Formula & System & Theory & Remark & E$_{rem}$, lowest value among the sites found, any ligands sourced from the surface [eV] \\
\hline
F-modified monoclinic HfO$_{2}$(001) carrying 7.6 bridging F per nm², after each of 0.9 O per nm² was replaced by 2 F & removal of one surface atom as HfF4(g), lateral cell area of 1.05 nm² & HSE06//r2SCAN+rVV10 & not checked against measurements; a rebuilt layer, which a real surface needn't reach; an upper bound; the starting surface has a lower form & 4.10 \\